Calculated properties

When the (112̄0) face of Y₂BiTe in R3̄m, rhombohedral (10.9 Å thin film) is calculated with DFT (PBEsol), the density of states N(E) averaged over approximately EF ± 0.2 eV is 0.517 states/eV per atom.
When a neutral Ni-on-Cu antisite (NiCu) in Pd₆NiCu in P4/mmm, tetragonal (32-atom supercell) is calculated with DFT (PBEsol), the density of states N(E) averaged over approximately EF ± 0.4 eV is 1.448 states/eV per atom, the spin polarization near EF is -28.76 % and the maximum local spin moment is 0.779 Bohr magnetons.
When the (100) surface of Ti2Ni in I4/mmm (13.4 Å film) is calculated with r²SCAN+rVV10, the density of states N(E) averaged over approximately EF ± 0.2 eV is 0.883 states/eV per atom.
When Li on the Zn site (LiZn) in ZrTiZn₄ in F4̄3m, cubic (1-in-16 replacement) is calculated with HSE06 hybrid DFT, the substitutional energy is 0.55 eV.
We ran MS1 on HfZr₃Ti₂Ni₂ in I4mm, tetragonal (remark: doubtful: it includes the strain energy of another functional's geometry) and found that its formation energy is -0.17 eV per atom.
When the (100) face of CoCu₄Al₅ in C2/m, monoclinic (15.0 Å thin film) is calculated with r2SCAN meta-GGA, the density of states N(E) averaged over approximately EF ± 0.2 eV is 0.390 states/eV per atom.
We ran HSE06+D3 on a sheet of Hf2SnSe6 in C2/m (2 layers) and found that its mean nearest-neighbour (NN) spacing is 2.644 Å, its thickness between the outermost atoms is 9.712 Å and its mean interlayer d-spacing is 6.421 Å.
When the (010) surface of AuAg4Al in Cmmm (12.5 Å film) is calculated with HSE03, the vacuum work function is 4.24 eV.
We ran HSE06 hybrid DFT on the (001) face of Hf₃CoGe₂ in Pnma, orthorhombic (10.3 Å thin film) and found that its vacuum work function is 4.26 eV.
We ran vdW-DF-cx on Ge₃Bi₂Te₆ in P1, triclinic and found that its density of states N(E) averaged over approximately EF ± 0.4 eV is 0.268 states/eV per atom.
When Ge substituting for P in KAu2PSe4 in I222 (1 in 4) is calculated with r2SCAN meta-GGA, the substitutional energy is -0.20 eV.
When Sr₂MgS₃ in P3̄m1, trigonal is calculated with r2SCAN meta-GGA, the lattice constant a is 4.078 Å and the lattice parameter c is 10.01 Å.
We ran HSEsol on the (001) face of PbTe₂ in Pa3̄, cubic (11.4 Å thin film) and found that its computed Eg is 0.85 eV.
When Pb on the Nb site (PbNb) (5-fold site) in BaNb₄O₆ in P4/mmm, tetragonal (1-in-16 replacement) is calculated with DFT (PBEsol), the density of states N(E) averaged over approximately EF ± 0.4 eV is 0.245 states/eV per atom.
We ran HISS on the (112̄0) face of Co₃NiCu₂ in P6̄m2, hexagonal (6.2 Å thin film) (remark: doubtful: the cells may be in different spin or electronic states, so their differences needn't come from the stated change) and found that its density of states N(E) averaged over approximately EF ± 0.2 eV is 0.210 states/eV per atom and its spin polarization near EF is -8.92 %.
When In₂Ta₂CO₇ in P1, triclinic (far configuration) is calculated with optPBE-vdW (remark: doubtful: it includes the strain energy of another functional's geometry), the E_int of the pair (< 0 for attraction) is -0.999 eV.
We ran HSE06 hybrid DFT on a neutral vacant Ge site (VGe) (site 4 of 5) in Sn₂Ge₅C in Pm, monoclinic (32-site supercell, all Δμ = 0 relative to the elemental phases) (remark: doubtful: it includes the strain energy of another functional's geometry) and found that its ΔEf is 0.66 eV.
When Zr₂Nb₃Fe in R3̄m, rhombohedral is calculated with DFT (PBEsol), the density of states N(E) averaged over approximately EF ± 0.4 eV is 0.935 states/eV per atom.
We ran r²SCAN+SOC on the (101̄0) face of V₃Mo₃Sb₂ in R32, rhombohedral (8.1 Å thin film) (remark: doubtful: it includes the strain energy of another functional's geometry) and found that its surface energy per unit area is 2.07 J/m2.
When the (110) face of NbNi₂Al in P4/mmm, tetragonal (5.9 Å thin film) is calculated with r²SCAN+rVV10 (remark: doubtful), the density of states N(E) averaged over approximately EF ± 0.2 eV is 0.609 states/eV per atom.
We ran PET-OMat-S (machine-learned potential) on the (101̄0) face of Y₃Ir₂AgIn₃ in P6̄2m, hexagonal (13.1 Å thin film) and found that its surface energy per unit area is 1.07 J/m2.
We ran HSE03 on a neutral vacant Mg site (VMg) (site 3 of 5) in Mg₁₅Si in P6̄m2, hexagonal (48-atom supercell) (remark: doubtful) and found that its density of states N(E) averaged over approximately EF ± 0.4 eV is 0.356 states/eV per atom.
When Ge on the Co site (GeCo) in a sheet of CoAlCl₆ (1-in-4 replacement) is calculated with DFT (PBEsol), the computed HOMO-LUMO energy gap ΔEHL is 0.222 eV.
We ran BLYP on NiPtAg₄Cu₁₀ in Pm, monoclinic and found that its density of states N(E) averaged over approximately EF ± 0.4 eV is 0.384 states/eV per atom.